Computed values

At the r2SCAN+rVV10//rev-vdW-DF2 level, the reaction MoH2Cp2* → MoH2(Cp)* + (Cp)* on Mo(110) precovered with 4.6 NH per nm² (1.75 nm² of surface per periodic cell) (remark: the same calculation in rev-vdW-DF2 missed its lab check on clean surfaces' barriers; an adsorbate's ring lies on the surface, and has nearly left its metal) shows an Ea from the adsorbed reactant of 0.40 eV. According to rev-vdW-DF2, the reaction PtI* → Pt* + I* on Pt(111) (remark: this method missed its lab check) has an Ea from the adsorbed reactant of 0.38 eV. At the RPBE//rev-vdW-DF2 level, the reaction Ru(C6H6)(chd)* → Ru(cyclo[CCHCHCHCHCH])(chd)* + H* on Al-terminated RuAl(100) precovered with 1.2 chd per nm² (1.61 nm² cell, chd: 1,3-cyclohexadiene) (remark: the barrier may be too low, as DFT didn't follow the whole path; the reactant is unbound in this method, so this means little) shows an Ea from the adsorbed reactant of 1.34 eV. At the optB88-vdW//rev-vdW-DF2 level, the reaction Ni(dmap)2* → Ni(dmap)* + dmap* on Ni/Si-terminated NiSi(111) precovered with 2.6 Si per nm² (1.54 nm² cell, dmap: 1-dimethylamino-2-propoxide) (remark: the same calculation in rev-vdW-DF2 missed its lab check on clean surfaces' barriers; the path may rise further; only an estimate, as no saddle converged) shows an Ea from the adsorbed reactant of 0.16 eV and an energy of the activated complex relative to the reactant in the gas phase of -1.88 eV. According to RPBE//rev-vdW-DF2, the conversion of adsorbed Ru(acac)3 into adsorbed Ru(acac)2 plus adsorbed acac on Ru(0001) covered beforehand with 5.7 CO per nm² (1.59 nm² cell, acac: acetylacetonate) (remark: the path may rise further; only an estimate, as no saddle converged; the reactant is unbound in this method, so this means little) has an Ea from the adsorbed reactant of 1.78 eV. According to rev-vdW-DF2, the elementary step AlH(CH3)2* → AlH(CH3)* + CH3* on NiAl(110) (Al/Ni termination) precovered with 7.5 CH3 per nm² (0.94 nm² of surface per periodic cell) (remark: this method missed its lab check on clean surfaces' barriers; the layer rearranges into a lower form than its reference; an adsorbed state may be short-lived; the barrier may be far too high, as the path may not begin at the reactant's lowest pose; counts from the reactant's rearranged layer; the top may be too high, as its layer is in a higher form than the reactant's) has an Ea from the adsorbed reactant of 0.67 eV. According to rev-vdW-DF2, the dissociation of adsorbed Ir(CH2CHCH2) into adsorbed Ir(CH2CHCH) and adsorbed H on the Si-terminated (011) surface of IrSi (b < a < c setting) precovered with 15.3 Si per nm² (1.57 nm² of surface per periodic cell) (remark: this method missed its lab check on clean surfaces' barriers; the surface itself rearranges; an adsorbed state may be short-lived; the layer is metastable) has an Ea from the adsorbed reactant of 2.38 eV. According to rev-vdW-DF2, the reaction CCHCHCHCC* → CCHCHCHC* + C* on Si-terminated TiSi(210) (axes b < c < a) (remark: this method missed its lab check) has an Ea from the adsorbed reactant of 1.22 eV. At the optB88-vdW//rev-vdW-DF2 level, the step Ir(acac)3* → Ir(CH3C(O)CC(CH3)O)(acac)2* + H* on the (211) face of iridium precovered by 2.2 B atoms per nm² (1.82 nm² cell, acac: acetylacetonate) (remark: the same calculation in rev-vdW-DF2 missed its lab check on clean surfaces' barriers) shows an Ea from the adsorbed reactant of 1.13 eV and an energy of the activated complex relative to the reactant in the gas phase of -1.94 eV. According to optB88-vdW//rev-vdW-DF2, the AlCl3* → AlCl2* + Cl* step on a η2-CuAl(001) slab with Al/Cu termination, Miller indices referred to axes b < c < a (remark: the same calculation in rev-vdW-DF2 missed its lab check) has an Ea from the adsorbed reactant of 0.55 eV and an energy of the activated complex relative to the reactant in the gas phase of -1.73 eV. According to r2SCAN+rVV10//rev-vdW-DF2, the decomposition of adsorbed BHOC(CF3)(CHC(CF3)(O)) to adsorbed hfac and BH on Rh(100) (hfac: hexafluoroacetylacetonate) (remark: the same calculation in rev-vdW-DF2 missed its lab check; further bonds break past the saddle) has an Ea from the adsorbed reactant of 0.72 eV. According to RPBE//rev-vdW-DF2, the MoSi2(110) surface step CH3OH(a) → CH2OH(a) + H(a) (tetragonal phase, Mo/Si-terminated) (remark: the barrier may be too low, as DFT didn't follow the whole path) has an Ea from the adsorbed reactant of 1.33 eV and an energy of the activated complex relative to the reactant in the gas phase of 1.05 eV. At the RPBE//rev-vdW-DF2 level, the reaction [CH3][N]1[SiH]2[N]([CH3])[C]12[CH3]* → cyclo[C(CH3)N(CH3)SiHN(CH3)]* on Ni(111) (remark: it probably has a faster way to split; further bonds break past the saddle; the top lies below the separated reactants or products) shows an Ea from the adsorbed reactant of 1.02 eV and an energy of the activated complex relative to the reactant in the gas phase of -1.43 eV. According to rev-vdW-DF2, SiH2Cl2* → SiHCl2* + H* on δ-Ni2Si(100) (axes b < a < c), Ni termination, 22.9 Ni per nm² precoverage (1.05 nm² of surface per periodic cell) (remark: this method missed its lab check on clean surfaces' barriers; an adsorbed state may be short-lived; it may split as it lands; the saddle is mainly another motion than the bond's breaking) has an Ea from the adsorbed reactant of 0.04 eV. At the rev-vdW-DF2 level, the surface reaction SiH2Cl2* → SiH2Cl* + Cl* over CoSi(100) (Co/Si termination) at an iPr-dad coverage of 0.6 per nm² (1.56 nm² cell, iPr-dad: 1,4-diisopropyl-1,4-diazabutadiene) (remark: this method missed its lab check on clean surfaces' barriers; an adsorbed state may be short-lived; the barrier may be far too high, as the path may not begin at the reactant's lowest pose) shows an Ea from the adsorbed reactant of 0.48 eV. According to optB88-vdW//rev-vdW-DF2, Ta(CH3)2(NH)Cl2* → Ta(CH3)2Cl2* + NH* on the N-terminated ε-TaN(10-11) surface (remark: the same calculation in rev-vdW-DF2 missed its lab check; the barrier may be far too high, as the path may not begin at the reactant's lowest pose; only an estimate, as no saddle converged) has an Ea from the adsorbed reactant of 0.61 eV.